## bare α-Al₂O₃ (0001) slab, one impact of a neutral 25 eV Ar atom, incident along the normal, on a line that passes 0.74 Å from O 0.1 Å below the top and 1.36 Å from Al at the top, slab at 0 K, depths below the host's highest atom, negative above it
r²SCAN molecular dynamics results
remark: one trajectory, not a mean
depth of the projectile (at 1.2 fs): -3.62 Å
depth of the projectile (at 7.1 fs): -2.97 Å
depth of the projectile (at 13 fs): -2.32 Å
depth of the projectile (at 18.9 fs): -1.68 Å
depth of the projectile (at 26.5 fs): -1.01 Å
depth of the projectile (at 43.7 fs): -0.52 Å

## extra W atom in borosilicate glass with four B to 15 Si, charge q = 0, average of all cells
PBEsol on r²SCAN geometries results
remark: not checked against measurements; the glass is a bond-switching model; a saddle is unconfirmed
barrier to migrate 10 Å from its lowest site: 3.58 eV

## outward diffusion of N at the Sc-terminated ScSi(010) surface, axes c < a < b, the most weakly bound atom of an adsorbed layer of 5.2 N atoms/nm² (3 per cell), with the others left on the surface, from its most stable site 2.15 to 4.3 Å deep to that up to 2.15 Å deep
BEEF-vdW + harmonic transition-state theory on rescaled rev-vdW-DF2 geometries and vibrations results
remark: not checked against measurements
log10 of the rate constant in s⁻¹ (200 °C): 0.1
log10 of the rate constant in s⁻¹ (300 °C): 2.3
log10 of the rate constant in s⁻¹ (400 °C): 3.9

## interstitial C near the interface of nitrided SiO2 on 4H-SiC(11-20), 0.9 Å into the 4H-SiC from interface 2, bonded to 1 C + 2 Si at charge +2, bonded to 4 Si at charge -2
r²SCAN results
remark: one site in one model; the defect moves or rebonds away from this site; its depth differs with its charge; the same calculation in HSE06 missed its lab check
effective correlation energy U (charge +1): 1.36 eV

## solid Cr(C6H9)(C5H5)(CO)2 (C6H9 has SMILES C1=CCCC[CH-]1), P21/c molecular crystal with 4 formula units in the primitive unit cell
r²SCAN+rVV10//rev-vdW-DF2 results
remark: the same calculation in rev-vdW-DF2 missed its lab check on differences between like compounds; melting and decomposition are ignored
log10 of the vapor pressure in Pa (25 °C): -2.4
log10 of the vapor pressure in Pa (50 °C): -1.0
log10 of the vapor pressure in Pa (100 °C): 1.2
log10 of the vapor pressure in Pa (150 °C): 2.9
sublimation temperature at a vapor pressure of 1 Torr: 398 K

## ordered Hf₀.₅Zr₀.₅O₂ (P2₁), gold interstitial, chemically ordered alloy, growth conditions giving the lowest formation energy, Δμ(Au) = 0 eV with respect to elemental Au
r²SCAN with HSE06 band edges results
remark: a lower state may be missing; not checked against measurements
formation energy with Fermi level at valence band top (charge +3): 0.77 eV
formation energy with Fermi level at valence band top (charge +2): 2.50 eV
formation energy with Fermi level at valence band top (charge +1): 4.10 eV
formation energy with Fermi level at valence band top (charge 0): 7.67 eV
formation energy with Fermi level at valence band top (charge -1): 10.64 eV
formation energy with Fermi level in mid gap: 6.95 eV

## the aqueous cleavage of the Si-Si bond of Si(SiH3)2(OH)-SiH3 (a cluster model of silicon) by OH⁻, 2 further explicit waters, etchant at 1 mol/L, associative path
DLPNO-CCSD(T)/CBS//B3LYP-D4 plus ωB97M-V/SMD solvation results
remark: this method missed its lab check
Gibbs energy of the product complex relative to the separated reactants (25 °C): -103.0 kJ/mol

## (100)-oriented tetragonal HfO₂ film (P42/nmc) sandwiched between short-circuited nitrogen-terminated TiN(111) electrodes, thickness 8 cation planes, lattice fixed to that of the polar phase, pseudocubic notation, in-plane fourfold axis along the long axis of the polar phase, rocksalt TiN electrodes matched to the film, abrupt single-domain
r²SCAN+rVV10 results
remark: not checked against measurements; an electrode reconstructed
out-of-plane electric field in the film (magnitude): 0.4 MV/cm

## MFM capacitor at V = 0 (film: Pca21 Hf₀.₅Zr₀.₅O₂ (001), both electrodes: RuO₂ (100) with O termination), 8 cation planes thick, ordered alloy, rutile RuO2 strained to fit the film, abrupt single-domain model, polarization counted from cubic fluorite, with 1 O removed for each outermost cation at its top interface, at the bottom electrode
RPBE on r²SCAN+rVV10 geometries results
remark: the same calculation in r2SCAN+rVV10 missed its lab check; an electrode reconstructed; sensitive to spin; includes any change in the interface's bonding
change in the electron barrier on polarization switching (pointing away from the electrode minus toward it): 1.59 eV

## (NH₂ + H)/GaN(101̄0) (one Ga-NH₂ bond per top Ga, one N-H bond per top N), C atom (in C2H3O2, which has no bond to the surface; bonded to 2 O and C) of reacted acetic acid (split into C2H3O2 (with no bond to the surface) and H (on N)), at a coverage of 1.01/nm²
r²SCAN ΔSCF on r²SCAN+rVV10 geometries results
remark: not checked against measurements; other products may be lower
core-level C 1s binding-energy shift (relative to C bonded to 2 O and C in gaseous AcOH): -3.20 eV
initial-state part of the C 1s shift (relative to C bonded to 2 O and C in gaseous AcOH): -1.42 eV
final-state (screening) part of the C 1s shift (relative to C bonded to 2 O and C in gaseous AcOH): -1.78 eV

## perovskite SrHfO₃ supercell of 8 formula units with 2 Sr replaced by Bi and another 1 Sr removed, unstressed, most stable arrangement identified, Pm space group, pseudo-cubic notation with a ≤ b ≤ c
PBEsol results
remark: the same calculation in PBEsol on the r2SCAN+rVV10 structure missed its lab check
optical permittivity along a: 4.91
optical permittivity along b: 4.64
optical permittivity along c: 4.80

## second transition state for H2O cleaving the Si-Si bond of the Si model cluster Si(SiH₃)(OH)₂-SiH₃ in water, 6 further explicit waters, in pure water, associative path; at this point: Si-Si breaks
ωB97M-V/SMD//B3LYP-D4 results
Si-Si Wiberg bond order (bond to the leaving group): 0.36
intrinsic atomic orbital charge on the central Si: 1.38 e
intrinsic atomic orbital charge on the leaving Si: -0.16 e

## amorphous InGaZnO_x (In/Ga/Zn molar ratio 2/1/3), Ga atom (neighbours O at 1.82, 1.82, 1.87 and 1.91 Å; nearest metal Ga at 2.89 Å; 2.25 Å from the defect) at interstitial H (charge +1; as a hydroxyl; nearest metals Ga at 2.2 Å, Zn at 2.4 Å, Zn at 2.6 Å, Ga at 2.9 Å and In at 2.9 Å)
r²SCAN results
remark: such values missed their lab check; a learned potential made the glass
quadrupole coupling C_Q of ⁷¹Ga: -20.2 MHz
field-gradient asymmetry η: 0.26

## decomposition of surface-bound CH₂CHCHC to surface-bound CHCHCHC and hydrogen adatom on Rh(100)
rev-vdW-DF2 results
C-H distance in the transition state (breaking bond): 1.62 Å
magnitude of the transition state's imaginary frequency (rigid slab): 789 cm-1
net Bader charge on the adsorbate in the transition state: -0.55 e
zero-point correction to the forward barrier: -0.13 eV

## interstitial In in amorphous HfO₂, E_F = E_CBM − E_g/2
r²SCAN results
remark: not checked against measurements; a learned potential made the glass
most stable charge state: 3 e

## La/Gd co-doped Hf₀.₅Zr₀.₅O₂ (6.25/6.25 cat.%, antipolar o-phase, Pbca) with 3.12% of its O sites vacant for charge balance, zero stress, one Hf₁₄Zr₁₄La₂Gd₂O₆₂ special quasirandom structure (SQS)
HSE06 on r²SCAN+rVV10 geometries results
remark: not checked against measurements; 4f levels left out
highest filled level relative to the polar Pca21 phase's (aligned at the anions): -0.03 eV
lowest empty level relative to the polar Pca21 phase's (aligned at the anions): -0.09 eV

## overall reaction 5 TiCl₄(g) + 32 SiHCl₃(g) ⟶ Ti₅Si₃(s) + 29 SiCl₄(g) + 16 H₂(g)
RPBE//rev-vdW-DF2 results
remark: this method missed its lab check, putting depositions too far uphill
electronic reaction energy: 6.05 eV
reaction free energy with each gas at 1 bar (200 °C): 4.30 eV
reaction free energy with each gas at 1 bar (300 °C): 4.05 eV
reaction free energy with each gas at 1 bar (400 °C): 3.80 eV

## clean Si₀.₅Ge₀.₅(001)-(2×1), coherently strained to the Si lattice constant (−2.0%), reaction PH3(g) → PH2* + H* (dissociative adsorption; PH2 goes to the Si atom and H to the Ge atom) at the two atoms of one dimer (bare Si and bare Ge), 2.36 nm² slab cell
transition-state theory on rev-vdW-DF2//r²SCAN+rVV10 results
remark: r2SCAN+rVV10 missed its lab check on barriers; one random arrangement of the alloy
log10 of the rate of crossing the barrier in s⁻¹ (from the gas at 1 Torr, per free site, 400 °C): 3.3
log10 of the rate of crossing the barrier in s⁻¹ (from the gas at 1 Torr, per free site, 600 °C): 3.1
log10 of the rate of crossing the barrier in s⁻¹ (from the gas at 1 Torr, per free site, 800 °C): 3.0
log10 of the rate of crossing the barrier in s⁻¹ (from the gas at 1 Torr, per free site, 1000 °C): 2.9
log10 of the rate constant of crossing the barrier in s⁻¹ (from the adsorbed state, 400 °C): 6.4
log10 of the rate constant of crossing the barrier in s⁻¹ (from the adsorbed state, 600 °C): 7.7

## amorphous Ga-Zn-O with Ga:Zn = 5:1, O atom (bonded to 3 Ga; 2.40 Å from the defect) at an O vacancy (charge +2; the missing O was bonded to 3 Ga; nearest metals Ga at 1.9 Å, Ga at 2.6 Å, Ga at 2.8 Å, Ga at 3.0 Å and Ga at 3.0 Å)
r²SCAN results
remark: such values missed their lab check; a learned potential made the glass; includes a lasting rearrangement of the glass
quadrupole coupling C_Q of ¹⁷O: 3.85 MHz
field-gradient asymmetry η: 0.29

## short-circuited Ru(0001)/ZrO₂(111)/Ru(0001) capacitor with a polar Pca2_1 film, 6 cation planes thick, hcp Ru strained to fit the film, abrupt single-domain model, polarization counted from cubic fluorite, with 1/2 H added for each outermost cation at its top interface, polarized toward the top interface
TASK on r²SCAN+rVV10 geometries results
remark: not checked against measurements
out-of-plane electric field in the film (negative if it opposes the polarization): 0.7 MV/cm

## reaction Mo((CH3)3CN)(N(CH3)2)* → Mo((CH3)3CN)* + N(CH3)2* on Mo/Si-terminated tetragonal MoSi2(110)
r²SCAN+rVV10//rev-vdW-DF2 results
remark: this method puts whole depositions too far uphill
reaction energy (each species adsorbed separately): 1.28 eV

## bare monoclinic HfO2(-111), recoil ejection of O from the surface, kick 50° from the outward normal at a random open azimuth to the O atom, which has 2 O-Hf bonds to the surface and is outermost, 1.31 nm² cell at 0 K
r²SCAN results
mean length of its O-Hf bonds to the surface (before the kick): 1.96 Å
Bader charge of the kicked O (before the kick): -1.20 e
mean Bader charge of the Hf bonded to it (before the kick): 2.60 e

## dicobalt hexacarbonyl tert-butylacetylene adsorbed on clean Al(111), intact molecule, surface coverage 0.91 nm^-2
vdW-DF2 results
remark: the same calculation in r2SCAN+rVV10 missed its lab check; at best metastable, as a reacted form is lower in r2SCAN+rVV10
adsorption energy (negative if bound): -0.78 eV

## OH adsorbed on GaAs(100)-(2×2), ending in As dimers with one H each, coverage 0.78 per nm², reacted: OH2 (with H from the surface, unbound)
rev-vdW-DF2//r²SCAN+rVV10 results
remark: not checked against measurements; other products may be lower
reactive adsorption energy from the gas (negative if exothermic): -2.66 eV

## cubic ordered Ga₀.₂₅Al₀.₇₅P (P4̄3m), carbon atom occupying an aluminum lattice site, alloy with ordered site occupancies
HSE06 results
remark: this method missed its lab check
highest stable charge: 1 e
lowest stable charge: -1 e

## wurtzite AlN alloyed with Zn and Ge at 4.17% and 4.17% of the cation sites, respectively, fully relaxed, one Al₄₄Zn₂Ge₂N₄₈ SQS, lowest unconstrained polarization switching pathway found for 48 f.u.
HSE06 on r²SCAN+rVV10 geometries results
remark: not checked against measurements
switching barrier: 90.1 meV per formula unit

## cubic CoAl (Pm3̄m), under hydrostatic tension
r²SCAN results
remark: run without spin, though a magnetic state lies lower at the highest stress
strain energy (at 12% mean linear strain): 624.4 meV/atom
strain energy (at 14% mean linear strain): 802.0 meV/atom
strain energy (at 16% mean linear strain): 989.3 meV/atom
strain energy (at 18% mean linear strain): 1183.0 meV/atom
strain energy (at 20% mean linear strain): 1381.0 meV/atom

## amorphous In-Zn-O with In:Zn = 5:1, O atom (bonded to 4 In; 3.11 Å from the defect) at an O vacancy holding two H (charge 0; as two H on metals; the missing O was bonded to 3 In; nearest metals In at 1.8 Å, In at 2.3 Å, In at 2.4 Å, In at 3.1 Å and In at 3.3 Å)
LAK on r²SCAN geometries results
remark: such values missed their lab check; a learned potential made the glass
quadrupole coupling C_Q of ¹⁷O: -2.54 MHz

## hydrolysis of the Si–Si bond in the SiGe cluster model SiF₃-Si(SiH₃)₂GeH₃ in aqueous solution, associative route in pure H₂O, 3 explicit waters in addition to the reactants
ωB97M-V/C-PCM//B3LYP-D4 results
remark: this method missed its lab check; the change with temperature is unreliable
log10 of the Eyring rate per bond in s⁻¹ (80 °C, in pure water): -1.2
log10 of the Eyring rate per bond in s⁻¹ (160 °C, in pure water): -0.1

## Ta (Im-3m), He migration by the interstitial mechanism, under 1 bar of He, as if the solution stayed dilute and no compound formed
RPBE + harmonic transition-state theory on rescaled r²SCAN geometries and vibrations results
remark: not checked against measurements; rough, as the barrier is comparable to kT
log10 of the permeability in atoms/(m s) (100 °C): -34.7
log10 of the permeability in atoms/(m s) (400 °C): -12.0
log10 of the permeability in atoms/(m s) (800 °C): -1.5

## amorphous In-Zn-O with In:Zn = 1:3, O atom (bonded to 2 In and 2 Zn at 1.97 to 2.24 Å), melt-quench model no. 5, without defects
r²SCAN results
remark: such values missed their lab check; a learned potential made the glass
quadrupole coupling C_Q of ¹⁷O: 2.43 MHz
field-gradient asymmetry η: 0.18

## gas-phase protolysis Ni(CH2CHCH2)Cp + PH3 → Ni(PH2)Cp + CH3CHCH2
transition-state theory with Eckart tunneling on r²SCAN-D4//ωB97X-D3(BJ) results
remark: the same calculation in ωB97M-V missed its lab check on rates; needs a change of spin, so may be far slower
log10 of the rate constant in cm³ molecule⁻¹ s⁻¹ (100 °C, singlet path, high-pressure limit): -20.5
log10 of the rate constant in cm³ molecule⁻¹ s⁻¹ (200 °C, singlet path, high-pressure limit): -19.0
log10 of the rate constant in cm³ molecule⁻¹ s⁻¹ (300 °C, singlet path, high-pressure limit): -18.0
log10 of the rate constant in cm³ molecule⁻¹ s⁻¹ (400 °C, singlet path, high-pressure limit): -17.3